Simulation summary

Formula  Case  Functional  Remark  Result
β-Si3N4(0001) with 6.0 F and 6.0 NH per nm²  etch step (*N)2(*NH)SiF + HF(g) + NH3(g) → (*N)(*NH)SiF2 + *NH + NH3(g) (HF breaking the Si-N back bond (to *N), with NH3 as the proton's relay), 1.50 nm² cell  RPBE//r2SCAN+rVV10  r2SCAN+rVV10 missed its lab check on barriers; a better way to the gas may need less  overall energy barrier (largest increase from any state to a subsequent one, including desorption) 1.39 eV
SiH4 on the Si-terminated tetragonal WSi2(112) surface at an initial W coverage of 18.5 atoms/nm²  1.24 nm² cell  RPBE//rev-vdW-DF2  the same calculation in rev-vdW-DF2 missed its lab check on clean surfaces; an adsorbed state may be short-lived; it may split as it lands; the layer is metastable; it binds differently on the clean surface  ΔΔE_ads vs. clean surface (positive = weaker binding) -2.40 eV
amorphous oxide with a metal composition of In:Ga:Zn = 3:1:1  O atom (bonded to 1 In, 1 Ga and 1 Zn at 1.87 to 2.13 Å), defect-free, quenched sample 7  r²SCAN  such values missed their lab check; a learned potential made the glass  nuclear quadrupole coupling constant C_Q of ¹⁷O 4.27 MHz; electric-field-gradient (EFG) asymmetry η 0.30
amorphous oxide with a metal composition of In:Ga:Zn = 1:2:1  Ga atom (with a share of the trapped electrons; neighbours O at 1.89, 1.92 and 1.95 Å; nearest metal Ga at 2.46 Å; 4.03 Å from the defect) at interstitial H (charge -1; as a hydroxyl; nearest metals In at 2.7 Å, In at 2.9 Å, Ga at 3.1 Å, Ga at 3.2 Å and In at 3.2 Å)  r2SCAN ΔSCF  not checked against measurements; a learned potential made the glass; metals trap two of the electrons, and in HSE06 such forms are almost never as stable as charge +1; includes a lasting rearrangement of the glass; without the cell's charged background, about 0.2 eV higher per unit of positive charge  Ga 2p BE shift vs. mean Ga BE of the defect-free film -0.21 eV